DFT results

HSE06 run on tetragonal ordered Mg0.2Zn0.8Se [I-4] finished: volume = 23.8 Å³ per atom
r2SCAN+SOC run on cubic Cu3NiTe4 [P-43m], P substitutional on Te, 1 in 16 (remark: doubtful: it includes the strain energy of another functional's geometry) finished: substitution energy = 0.36 eV
GW (G0W0@PBE) run on monoclinic S7SeSn3Zr [Pm], ultrathin sheet, 1 layer finished: theoretical smallest direct gap = 2.268 eV
HSE06 run on orthorhombic Ag4Pd3 [Immm], (010) surface, 4.0 Å film finished: theoretical band gap = 0.00 eV
MACE-MPA-0 (machine-learned potential) run on tetragonal AgHg2InTe4 [I-42m], Li substitutional on Hg, 1 in 8 finished: substitution energy = -1.25 eV
LDA (VWN) run on Ag4Au, thin (001)-oriented layer, about 10 Å thick ({100} on the underlying cubic axes), with Li for the outermost Ag finished: density of states within about 0.2 eV of the Fermi level = 0.355 states/eV per atom
PBEsol run on hexagonal PbYbZn [P6_3mc], (10-10) surface, 8.1 Å film finished: density of states within about 0.2 eV of the Fermi level = 2.189 states/eV per atom
r2SCAN run on pyrite lithium superoxide, (001) surface, 7.2 Å film (remark: doubtful: the cells may be in different spin or electronic states, so their differences needn't come from the stated change) finished: surface energy = 0.04 J/m²